Simulation summary

Calculations on a substitutional Zn impurity at the Pd site (next to 6 Ag, 4 Pd and 2 Sn) in SnAg2Pd3 (space group P2/m) (on 1 of 12 sublattice sites) with DFT-r2SCAN yield a density of states within about 0.4 eV of the Fermi level of 0.336 states/eV per atom.
With DFT (LDA), we obtain for a substitutional Hf impurity at the Zr site in ZrCrCN (space group R3m) (dopant: Hf, 25%) (remark: not the ground state) a density of states within about 0.4 eV of the Fermi level of 0.614 states/eV per atom, a spin polarisation near the Fermi level of 47.78 %, a net spin moment of the cell of 8.761 μB and a largest spin moment on one atom of 2.222 μB.
With DFT-PBEsol, we obtain for a neutral Ru vacancy (site 1 of 3) in Al4Ru5Ti (space group P4/mmm) (40-atom supercell) (remark: doubtful) a density of states within about 0.4 eV of the Fermi level of 0.625 states/eV per atom.
Calculations on CrHf2Si2 (space group P4/mbm) with DFT-HSE06 yield a density of states within about 0.4 eV of the Fermi level of 0.309 states/eV per atom.
With DFT-PBEsol, we obtain for GaInFe4Y4 (space group C2/m) a density of states within about 0.4 eV of the Fermi level of 0.966 states/eV per atom, a shear modulus (Hill average) of 40.80 GPa, a Young's modulus (Hill average) of 106.3 GPa, a highest zone-centre vibration of the computed cell of 347.6 cm⁻¹, an energy of mixing from Y2Fe2In and Y2Fe2Ga in the Cmmm structure of 7.853 meV/atom and a Poisson's ratio (Hill average) of 0.303.
With AM05, we obtain for Nb5Ta8 (space group P-1) a density of states within about 0.4 eV of the Fermi level of 1.312 states/eV per atom.
Calculations on SnCu3 (space group P63/mmc) with MS-B86bl yield a density of states within about 0.4 eV of the Fermi level of 0.257 states/eV per atom.
With DFT (LDA), we obtain for a substitutional Ir impurity at the Co site in CoNb3 (space group Pm-3n) (on 1 of 8 sublattice sites) a density of states within about 0.4 eV of the Fermi level of 1.044 states/eV per atom.